Q: What does RPBE on rescaled r2SCAN geometries (VASP) give for substitutional Si on the Al site at the (111) intrinsic stacking fault in cubic Al (Fm-3m) (relative to its site in the bulk) (remark: not checked against measurements)?
A: The relative energy of the site with local hexagonal stacking at a distance of 1.2 Å from the middle of the fault is -0.035 eV and the E<sub>site</sub> at d = 3.5 Å from the fault center (cubic layer) is -0.003 eV.